formula; system; functional; remark; ΔE_seg for the most stable segregation site, bulk Cu substitutional reference (negative = attractive) [eV]
Pd at the Σ13 (431)[1̄11] symmetric tilt grain boundary in fcc Cu; 0.98 nm² per solute atom; RPBE; the same calculation in r2SCAN missed its lab check; -0.23